Calculated properties

crystal & symmetry & system & functional & remark & result \\
\hline
W2MoGeSi5 & Cm & +3% biaxial strain in the (100) plane, other dimensions held & DFT-r2SCAN & - & ⟨d_NN⟩ 2.604 Å; shortest Mo nearest-neighbour distance 2.590 Å; largest Mo–ligand distance in the first coordination shell 2.711 Å \\
Cu2LaSi2 & I4/mmm, tetragonal & under uniaxial strain of +3% in the [110] direction & DFT-PBEsol & doubtful & uniaxial stress (+ tensile, − compressive) 3.872 GPa \\
Hf2CN & P4/mmm, tetragonal & (001) in-plane biaxial strain of -0.8% & PET-MAD-S 1.6 (machine-learned potential) & - & frequency of the lowest Γ-point optical mode (negative values denote imaginary frequencies) 137.9 1/cm \\
Cu2Sn3CdO6 & P4mm, tetragonal & (001) in-plane biaxial strain of -1.5% & PBE+D3(BJ) & - & DOS within ~0.4 eV of E_F 0.237 states/eV per atom; spin polarization near the Fermi level -2.34 %; strain energy per atom 4.387 meV/atom; average in-plane normal stress (+ tensile, − compressive) -3.242 GPa \\
VSe2 & P-3m1, trigonal & - & PBE+D3(BJ) & - & product of resistivity and electron mean free path, averaged over directions 14.67 10⁻¹⁶ Ω m²; ab-plane ρ × λ 11.59 10⁻¹⁶ Ω m² \\
Zn2SSe & Cm, monoclinic & (100) in-plane biaxial strain of -1% & DFT-PBEsol & - & lattice constant a 12.96 Å; b-axis lattice constant 3.846 Å; unit cell dimension c 6.663 Å; D_calc 4.910 g/cm^3; ⟨d_NN⟩ 2.339 Å; shortest Zn nearest-neighbour distance 2.304 Å \\
MoSeTe & - & sheet, +1.5% uniaxial strain along a shortest lattice vector & PET-OMAD-S (machine-learned potential) & without LO-TO splitting & highest Γ-point phonon frequency 322 1/cm \\
AlZn & P-6m2 & - & r²SCAN+D3(BJ) & - & calculated E_gap 0.0 eV \\
B1 LuN & - & - & DFT-PBEsol & - & Voigt–Reuss–Hill shear modulus 156.3 GPa; Young's modulus E in the Hill approximation 370.6 GPa; C11 417.1 GPa; C12 85.66 GPa; C44 150.4 GPa; Poisson's ratio (Voigt–Reuss–Hill average) 0.185 \\
Zr2HfN3 & Cmcm, orthorhombic & (001) in-plane biaxial strain of -1% & PET-OMAD-S (machine-learned potential) & - & V/N 11 Å^3/atom \\
Hf2ZrC2N & P3m1, trigonal & fixed TiHf2C2N cell & DFT-PBEsol & - & DOS within ~0.2 eV of E_F 0.162 states/eV per atom; orientationally averaged unscreened plasma frequency 5.650 eV; ħω_p,ab 6.022 eV; ω_p ∥ c 4.822 eV; product of resistivity and electron mean free path, averaged over directions 14.31 10⁻¹⁶ Ω m²; ab-plane ρ × λ 12.60 10⁻¹⁶ Ω m² \\
Sn2Cu3Ni3 & R3m, rhombohedral & at 1.5 gigapascals & DFT-r2SCAN & - & V/N 13 Å^3/atom \\